Simulation summary

compound & space group & method & remark & ΔEf [eV atom⁻¹] \\
\hline
Ag2ScAlS2Te2 & C2 & HSE06 & - & -0.8 \\
In4SiO8 & C2/m & LDA & doubtful: it includes the strain energy of another functional's geometry & -2.0 \\
Hf2NbSnS8 & P2/m & MS-PBEl & doubtful: it includes the strain energy of another functional's geometry & -1.0 \\
RbMg4Bi3 & P4/mmm & LDA & - & -0.4 \\
C4Se6 & P21/c & rVV10 & - & 0.6 \\
BaGa2SnO6 & P4/mmm & LDA & doubtful: it includes the strain energy of another functional's geometry & -1.9 \\
AgCuSnTe3 & P2_1/m & PBEsol & - & -0.1 \\
ordered Zr0.5Ti0.5AsSe & C2/c & PBEsol & - & -1.0 \\